DFT results

Compound, System, Theory, Remark, Quadrupole coupling C_Q of ¹⁷O [MHz], Field-gradient asymmetry η
amorphous phase of In-Ga-Zn-O with 2:1:3 cation stoichiometry, "O atom (bonded to 2 In and 2 Zn at 1.99 to 2.23 Å), defect-free, melt-quenched sample 5", r²SCAN, such values missed their lab check; a learned potential made the glass, 2.51, 0.74